Computed values

At the r2SCAN level, substitutional boron on the carbon site complexed with substitutional phosphorus on the silicon site in 4H-silicon carbide (most favourable atomic arrangement for each defect charge) (remark: not checked against measurements) shows a relaxation volume in charge state +1 with the Fermi level at the valence band maximum of 2.4 Å3, a V_rel (q = +1, EF = CBM) of 2.8 Å3, a linear strain dependence of the formation energy under in-plane biaxial tension on (001), defect charge +1, Fermi level pinned at the valence band edge of -56 meV/%, a strain derivative of the defect formation energy for uniaxial stress along [100] (tensile strain positive), charge state +1, EF at the VBM, minimum over defect orientations of -64 meV/% and a max. dE_f/dε over orientations (uniaxial stress ∥ [100], tensile ε > 0, q = +1, EF = E_VBM) of 25 meV/%. According to LAK on r²SCAN geometries, a Zn atom (neighbours O at 1.89, 1.91 and 1.93 Å; nearest metal Ga at 2.97 Å; 2.3 Å from the defect) at an O vacancy (charge +1; the missing O was bonded to 1 Ga and 2 Zn; nearest metals Ga at 1.9 Å, Zn at 2.3 Å, Zn at 2.5 Å, Ga at 3.3 Å and Ga at 3.5 Å) in amorphous gallium zinc oxide with an atomic Ga:Zn ratio of 5:1 (remark: a learned potential made the glass; this form is never the stable one in HSE06) has a local s spin magnetization inside the PAW sphere of 0.004 electrons, an on-site p spin magnetisation within the PAW radius of 0.010 electrons and an atomic d spin population ρd within the PAW radius of 0.009 electrons. According to LDA on r²SCAN+rVV10 geometries, a hexagonal wurtzite Al0.67Sc0.33N(0001) slab between the Al-terminated (001) surfaces of two IrAl electrodes shorted together (8 cation layers thick, ordered alloy with zigzag minority-cation chains, CsCl-type IrAl strained to match the film, abrupt interfaces, single domain) (remark: the same calculation in HSE06 missed its lab check; the electrode is strained by up to 5.7%; a band edge may be pinned at the Fermi level) has a φBn at the interface where P points from the electrode into the film of 0.11 eV, a φBn at the interface where P points from the film into the electrode of 1.21 eV, a p-type SBH (polarization away from the interface) of 2.79 eV and a Φp (P pointing toward the interface) of 1.70 eV. At the HSE06 + transition-state theory with a kT/h prefactor level, Ge dangling bond back-bonded to two Ge and one O near the Al2O3/Ge(001) interface (0.3 Å into the Ge from interface 2, the lower (001) face of Ge against Al2O3, total charge +1, reaction: Ge-H + H on an anion → bare Ge + H2) (remark: one path at one site in one model; the atom ends bonded to another, not bare; not checked against measurements) shows a common logarithm of the zero-point-corrected back-reaction rate in s⁻¹ at 125 °C of 10.7 and a common logarithm of the zero-point-corrected back-reaction rate in s⁻¹ at 400 °C of 11.8. According to rev-vdW-DF2, the decomposition of surface-bound WF4 to surface-bound WF3 and fluorine adatom on W(110) (remark: this method puts whole depositions too far uphill) has a ΔrE for separately adsorbed species of -0.26 eV. At the scalar-relativistic r²SCAN level, an isolated pair of neutral I and Hg atoms (lowest electronic state found, spin-unrestricted) (remark: spin-contaminated, so the true ground state's may differ) shows a N↑ − N↓ at 0.9 Å separation of 1. At the r²SCAN+rVV10 level, Y-doped rutile TiO2 with 2 Y replacing Ti and 1 O vacancy per 8 formula units (most energetically favorable configuration examined, (110) film epitaxially constrained to the MoO2 lattice, symmetry P1) (remark: not checked against measurements; the rutile cell is partly reconstructed; functionals give different space groups; for one orientation of the dopants) shows an average Ti–ligand bond length of 1.886 Å, a shortest Ti bond length of 1.758 Å, a Ti effective coordination number of 4.7, a maximum Ti displacement from the ideal position of 0.77 Å, an average Y–ligand bond length of 2.308 Å and a shortest Y bond length of 2.153 Å. According to r²SCAN on HSE06 geometries, substitutional carbon on the oxygen site complexed with a hydrogen interstitial in monoclinic zirconium dioxide (charge 0, spin 1/2, on the O site with 3 Zr at a mean 2.09 Å, about C1 symmetry, nucleus: Zr with 6 O at 2.04 to 2.29 Å and 1 C at 2.33 Å, 2.33 Å from the atom with the most spin) (remark: this charge is never the stable one; the isotropic part lacks core polarization; in a test radical the isotropic part was over 25% off the all-electron value) has a b(⁹¹Zr) (axial hf coupling, A∥ = a + 2b) of -6.36 MHz. At the rev-vdW-DF2 level, transfer of the cyclo-CCHCHCHCHCH ligand from the Ru adatom of Ru(cyclo-CCHCHCHCHCH)* to the Ru(10-11) surface (remark: this method puts whole depositions too far uphill) shows a ΔrE for separately adsorbed species of -0.15 eV. According to LAK + Boltzmann transport with a constant mean free path, hexagonal Mo2Hf (space group P6_3/mmc, no. 194) (r2SCAN-optimized geometry) (remark: not checked against measurements) has a transverse orbital magnetoresistance Δρ/ρ at Bλ = 100 T nm (averaged over three axes) of 2.0 %, a transverse orbital magnetoresistance Δρ/ρ at Bλ = 1000 T nm (averaged over three axes) of 45 %, a longitudinal Lorentz-force magnetoresistance Δρ/ρ0 (three-axis mean, B × mean free path = 100 T nm) of 0.56 % and a longitudinal Lorentz-force magnetoresistance Δρ/ρ0 (three-axis mean, B × mean free path = 1000 T nm) of 6.5 %. At the a mean-field microkinetic model on optB88-vdW//rev-vdW-DF2 (worse than guessing on published processes) level, the thermal ALD cycle Ni(CO)4 → purge → SiHCl3 → purge → H2 → purge for NiSi2 on the Si-terminated (111) surface of NiSi2 (doses: 10 Pa for 2 s then 100 Pa for 10 s then 100 Pa for 10 s, with 5 s purges) (remark: this model missed its lab check; growth from the precursor alone may be false; the model has no sink for the precursor's carbon, so any that stays limits growth; saturation is unsure, as dense layers rebuild the surface; unlimited, CVD-like growth from an endless supply of gas, off the film's composition) shows a net Ni gain per ALD cycle at a substrate temperature of 300 °C of 1.7 atoms/nm², a net Si gain per ALD cycle at a substrate temperature of 300 °C of 0.071 atoms/nm², a net Ni gain per ALD cycle at a substrate temperature of 400 °C of 5.4 atoms/nm² and a net Si gain per ALD cycle at a substrate temperature of 400 °C of 1.1 atoms/nm². At the r²SCAN-D4//ωB97X-D3(BJ) level, the gas-phase dissociative electron attachment e⁻ + GaCl2(OtBu) → GaCl2 + OtBu⁻ (remark: not checked against measurements) shows a thermochemical threshold Eth(0 K) of 1.82 eV.